Q: What does ωB97M-V//ωB97X-D3(BJ) give for the gas-phase dissociation AsMe2(NEt2)⁺ → AsMe2⁺ + NEt2 (remark: not checked against measurements)?
A: The D(0 K) is 2.96 eV.